Crystal, Symmetry, Theory, Result
SnSi2Ge3, I-4m2, GGA-PBE, Debye temperature from elastic constants 363.2 K
La2GeSiO7, Cm, SevenNet-0+D3(BJ) (machine-learned potential), E_f -2.98 eV atom⁻¹